DFT results

PBEsol predicts that CaTaGe (space group P4/nmm) has a ΔEf of -0.45 eV/atom.

LDA predicts that CsInSe2 (space group C2/c) has a volume per atom of 34.4 Å^3/atom.

vdW-DF-C09 predicts that AlNaPo2 (space group #140) (remark: doubtful) has a hole effective mass mh* harmonically averaged over directions of 0.372 mₑ.

OFR2 gives CuLaMgP2 (space group #156) (-1.6% biaxial strain in the (11-20) plane) a calculated energy band gap of 0.58 eV.

PBEsol gives Bi2Sr2RbCs (space group #99) a B0 of 15 GPa.

HSE06 predicts that In2S2Se (space group #44) has a calculated min. direct gap of 1.294 eV.

r2SCAN gives VB4 (space group #71) an electronic DOS in a window of about ±0.2 eV centered on the Fermi energy of 0.315 states/eV per atom.

PBEsol gives GaLa2Si2 (space group #127) (on the lattice of Y2GaSi2) an electronic DOS in a window of about ±0.2 eV centered on the Fermi energy of 0.428 states/eV per atom.

PET-OMAD-S (machine-learned potential) gives HfTa3P4 (space group Pm-3m) a lowest zone-center optical phonon frequency (negative if imaginary) of -151.6 1/cm.

r2SCAN gives OsLaH6 (space group #166) (on the lattice of ThOsH6) a net magnetization of 0.12 Bohr magnetons per atom.

r2SCAN predicts that TiAuIn2 (space group P4/mmm) (-2.4% uniaxial strain along [001]) has a calculated energy band gap of 0.00 eV.

PET-OMat-S+D3(BJ) (machine-learned potential) gives CdAgLaSb2 (space group #156) (remark: without LO-TO splitting) an ω_max(Γ) of 146 1/cm.

rVV10 gives HgCa2I4 (space group #166) a hole effective mass mh* harmonically averaged over directions of 0.618 mₑ, a G_VRH of 7.38 GPa, a polycrystalline Young's modulus (Hill) of 18.86 GPa, an elastic stiffness constant C11 of 28.51 GPa and an elastic stiffness constant C12 of 8.33 GPa.

BEEF-vdW gives GeSn6C (space group #156) a volume per atom of 30.5 Å^3/atom.

HSE06 predicts that B19 IrW (space group #51) (+1.6% biaxial strain in the (001) plane) (remark: without LO-TO splitting) has an ω_max(Γ) of 187 1/cm.

HSE06 predicts that BaSnF6 (space group R-3m) (-1% uniaxial strain along [11-20]) has a calculated energy band gap of 7.61 eV.